First-principles data

[Co(H2PO4)3(H2O)3]⁻ dissolved in water, octahedral, quartet, ligand bound by 3 phosphoryl O, protonated at phosphoryl O ×6; ligand, in any protonation state: phosphate; B3LYP-D4/C-PCM with no outer waters; O-H bond length of the most positive H: 0.973 Å; zero-point energy: 505.0 kJ/mol; coordination number of Co: 6
monocation [Ga(C7H4O3)(H2O)4]⁺ in water solution, octahedral, singlet, ligand bound by 1 carboxyl O and 1 phenolic O; ligand, in any protonation state: salicylate; B3LYP-D4/C-PCM with no outer waters; O-H bond length of the most positive H: 0.974 Å; zero-point energy: 520.2 kJ/mol; coordination number of Ga: 6
[Sn(C6H4O2)(OH)3(H2O)]⁻ dissolved in water, octahedral, singlet, ligand bound by 2 phenolic O; ligand, in any protonation state: catecholate; B3LYP-D4/C-PCM with no outer waters; O-H bond length of the most positive H: 0.972 Å; zero-point energy: 391.3 kJ/mol; coordination number of Sn: 6
monocation [VO2(C2H5NO2)2(H2O)]⁺ in water solution, trigonal bipyramidal, singlet, ligand bound by 2 carboxyl O, protonated at amine N ×2; ligand, in any protonation state: glycinate; B3LYP-D4/C-PCM with no outer waters; O-H bond length of the most positive H: 0.971 Å; zero-point energy: 523.1 kJ/mol; coordination number of V: 5
monocation [Y(NO3)(OH)(H2O)5]⁺ in water solution, distorted dodecahedral, singlet, ligand bound by 2 O; ligand, in any protonation state: nitrate; B3LYP-D4/C-PCM with no outer waters; O-H bond length of the most positive H: 0.970 Å; zero-point energy: 384.8 kJ/mol; coordination number of Y: 8